Simulation summary

compound & case & method & remark & transition level above valence band of monoclinic HfO2 (+2/0) [eV] \\
\hline
Si on Hf's site near the interface of monoclinic HfO2(001) on amorphous SiO2 & d = 0.4 Å from interface 2 into the monoclinic HfO$_2$ layer, site with 7 O nearest neighbours & HISS & one site in one model; involves a charge at which the stack's own anions bond to each other; the same calculation in HSE06 missed its lab check & 1.82 \\